low-density a-InGaZnO4 (ρ = 4.75 g/cm³), In atom (with a share of the trapped electrons; neighbours O at 2.14, 2.20 and 2.38 Å; nearest metal Zn at 2.75 Å; 3.74 Å from the defect) at an O vacancy holding one H (charge -1; as H on metal; the missing O was bonded to 2 In and 1 Ga; nearest metals Ga at 1.7 Å, In at 1.9 Å, Ga at 3.3 Å, Zn at 3.6 Å and In at 3.7 Å) by LAK on r2SCAN geometries (remark: such values missed their lab check, which had only other elements; a learned potential made the glass; it may ionize in a larger cell; metals trap two of the electrons, and in HSE06 such forms are almost never as stable as charge +1) → quadrupole coupling C_Q of ¹¹⁵In 249 MHz, field-gradient asymmetry η 0.65